DFT results

Ta$_4$CoSi in I422, No. 97 by PBEsol → density of states within about 0.4 eV of the Fermi energy 0.831 states/eV per atom
Pd6ZnBi in P4/mmm, neutral Zn-on-Bi antisite, 32-atom cell by r²SCAN → density of states within about 0.4 eV of the Fermi energy 0.736 states/eV per atom